{"compound": "Cd3Se3Te2Zn2", "space_group": "P1", "system": "point defect In_Zn (next to 3 Se and 1 Te), 1 in 6", "method": "DFT-r2SCAN", "a-axis lattice constant [Å]": 4.407, "cell parameter along the b axis [Å]": 6.118, "cell parameter along the c axis [Å]": 11.50, "mean dopant–neighbour distance over the 4 closest atoms [Å]": 2.809, "change in average atomic volume [%]": 2.524}